Calculated properties

Crystal & Symmetry & Case & Functional & Remark & Result \\
\hline
aqueous Si-O scission with HF2⁻ as the etching species (SiF3-OSiF3 cluster for SiO2) & - & 3 additional explicit H₂O, etchant at 1 mol L⁻¹, associative reaction path & ωB97M-V/SMD//B3LYP-D4 & this method missed its lab check & electronic energy of the fourth transition state relative to the separated reactants (Si-F forms and H transfer) -104.0 kJ/mol; IM4 adduct electronic energy relative to the sum of the isolated reactant energies -142.2 kJ mol⁻¹; electronic energy of the fifth transition state relative to the separated reactants (Si-O breaks and H transfer) -115.8 kJ/mol; electronic energy ΔE of the product complex referenced to the free reactants -146.5 kJ mol⁻¹ \\
β-phase Ga2O3 (C2/m) at a doping level of 1.6×10²¹ cm⁻³ (Nb substituting for 4.17% of the Ga atoms) & - & periodic array of neutral dopants, site beside 6 O, at the undoped r2SCAN lattice, a competing form, moved to the site beside 4 O, site symmetry m & DFT-r2SCAN & not checked against measurements & energy relative to the preferred form with site symmetry m 0.74 eV; average Nb nearest-neighbor distance 1.941 Å; min. NN distance of Nb 1.873 Å; maximum nearest-neighbor (NN) distance d_max of Nb 1.985 Å; displacement Δr of Nb relative to the host lattice site 0.41 Å; magnetic moment per impurity atom 1.08 μB \\
interfacial Ge dangling bond (Si₂Ge back-bonds) at SiO2 on unstrained Si0.75Ge0.25(001) & - & d_int = 0.9 Å (in Si0.75Ge0.25, from interface #1) & TASK & one site in one model; shallow levels aren't counted & equilibrium charge state with EF = E_VBM of Si0.75Ge0.25 0.00 e; q(EF = E_CBM), Si0.75Ge0.25 -1 e \\
the reaction Al(CH3)2* + TiCl4* → Al(CH3)2Cl* + TiCl3* on Al-terminated Al3Ti(110) & - & - & optB88-vdW//rev-vdW-DF2 & the same calculation in rev-vdW-DF2 missed its lab check; further bonds break past the saddle & ETS − EIS, with the reactants adsorbed separately as the initial state 0.50 eV \\
reaction Al(CH3)2Cl* → Al(CH3)2* + Cl* on Al-terminated θ-CuAl2(001) precovered with 2.2 acac per nm² & - & 1.83 nm² cell, acac: acetylacetonate & RPBE//rev-vdW-DF2 & the layer has a lower arrangement that the search missed; the saddle has no imaginary mode on a rigid slab; the surface itself rearranges; it binds differently on the clean surface; the clean surface's cell may differ in width & transition-state energy relative to that on the clean surface, both referenced to the gas phase 1.30 eV \\
[SnCl3(OH)]²⁻ anion in water & - & seesaw-shaped, spin multiplicity 1 & ωB97M-V/SMD//B3LYP-D4 with no outer waters & - & net atomic charge of tin from intrinsic atomic orbitals 0.81 e; mean partial charge per chlorine ligand in the intrinsic atomic orbital basis -0.72 e; IAO partial charge of the OH ligand -0.65 e; partial charge on the most positive H atom from intrinsic atomic orbital analysis 0.362 e \\
β1-divanadium hydride & - & r2SCAN-relaxed structure, b < a < c & LAK + Boltzmann transport with a constant mean free path & the same calculation in r2SCAN missed its lab check; the lattice has imaginary phonons at 295 K in one or more functionals & apparent carrier concentration from the magnitude of the mean Hall coefficient at 295 K 4.10 ×10²² cm⁻³; Hall mobility at 295 K normalized to a 1 nm mean free path 2.16 cm²/Vs \\
amorphous GaZnO_x (Ga/Zn = 1/1) & - & Ga atom (bonded to 4 O; 3.24 Å from the defect) at an O vacancy (charge +2; the missing O was bonded to 1 Ga and 3 Zn; nearest metals Zn at 2.0 Å, Zn at 2.3 Å, Zn at 2.5 Å, Ga at 3.2 Å and Ga at 3.2 Å) & HSE06 on r²SCAN geometries & such values missed their lab check; a learned potential made the glass; includes a lasting rearrangement of the glass & ⁷¹Ga quadrupole coupling C_Q (eQV_zz/h) 18.6 MHz \\
hydrogen-passivated (2×1) reconstruction of the germanium (001) surface, outside the reaction site & - & reaction Si3H8(g) → Si2H5* + SiH3* (dissociative adsorption) at the two atoms of one dimer (bare Ge and bare Ge), 2.56 nm² surface cell & rev-vdW-DF2//r²SCAN+rVV10 & r2SCAN+rVV10 missed its lab check on barriers; one fragment hasn't reached its own site; other bonds change too & reverse barrier height Eb,rev 0.19 eV \\
hexagonal gallium nitride & - & boron–magnesium defect pair (B_Ga–Mg_Ga), charge -1, C1 symmetry, local vibrational mode: the 2nd highest of 8 & DFT-r2SCAN & may lie within the host's longitudinal optical band & vibration angle of the defect's B atom with respect to the c-axis 39 deg \\
amorphous InGaZnO4 (a-InGaZnO4) & - & O atom (bonded to 1 Ga and 2 Zn; 3.88 Å from the defect) at an O vacancy holding one H (charge -1; as H on metal; the missing O was bonded to 1 In and 3 Zn; nearest metals In at 1.4 Å, Zn at 2.2 Å, Zn at 2.4 Å, Zn at 3.0 Å and In at 3.2 Å) & HSE06 on r²SCAN geometries & such values missed their lab check; a learned potential made the glass; metals trap two of the electrons, and in HSE06 such forms are almost never as stable as charge +1; includes a lasting rearrangement of the glass & C_Q (e²qQ/h) of ¹⁷O 4.93 MHz \\
loss of one F atom from adsorbed AlHF to the Ru(0001) surface, leaving AlH* and F* & - & - & RPBE//rev-vdW-DF2 & - & activation energy from the adsorbed reactant 2.10 eV \\
clean Cu(100) & - & O atom (in ClMoO2; bonded to Mo, and to Cu of the surface) of reacted MoO2Cl2 (split into ClMoO2 (on Cu) and Cl (on Cu)), θ = 0.99 nm⁻² & PBEsol ΔSCF on r²SCAN+rVV10 geometries & not checked against measurements; other products may be lower & O 1s XPS chemical shift referenced to O bonded to Mo in the free MoO2Cl2 molecule after addition of the adsorbate-free surface's work function -3.35 eV \\
NiAl & Pm-3m & Ga migration by the vacancy mechanism, on Ni's site, paired with a vacancy of Ni & PBEsol on r²SCAN geometries & the same calculation in r2SCAN missed its lab check; an upper bound & diffusion activation energy at constant vacancy concentration 2.64 eV \\
the gas-phase reaction HfI4 + SiH3OSiOSiH3 → Hf(SiI(OSiH3)2)I3 & - & second reactant: a molecular model of a twofold Si, which is a silylene; surface modeled: silica & ωB97M-V on a saddle from the learned potential OrbMol-v2 & not checked against measurements; DFT didn't confirm this saddle & singlet TS electronic energy with respect to the isolated reactants -73.8 kJ mol⁻¹ \\
CH3C(ads) on Co(0001) & - & surface cell area 0.85 nm² & optB88-vdW//rev-vdW-DF2 & not checked against measurements & ΔEf per adsorbate at 9.4 nm^-2 vs. CH4(g) and H2(g), mean 1.52 eV; ΔEf per adsorbate at 10.6 nm^-2 vs. CH4(g) and H2(g), mean 1.74 eV \\